{"formula": "Ni2B", "sg": "I4/mcm", "case": "at 8 GPa", "xc": "PET-OMat-S (machine-learned potential)", "remark": "without LO-TO splitting", "highest zone-center phonon [cm⁻¹]": 514}
{"formula": "Cs5AuSOSe", "sg": "P4mm", "xc": "DFT (PBEsol)", "remark": "doubtful", "hole mass (harmonic mean over directions) [m_e]": 1.897}
{"formula": "BNiRh2Y", "sg": "P4/mmm, tetragonal", "xc": "DFT (PBEsol)", "bulk modulus [GPa]": 191}
{"formula": "CdK2P2Rb2", "sg": "R-3m, rhombohedral", "xc": "r2SCAN meta-GGA", "lattice constant a [Å]": 5.878, "lattice constant c [Å]": 26.91, "density [g/cm³]": 2.620, "mean distance to the nearest neighbour [Å]": 2.940}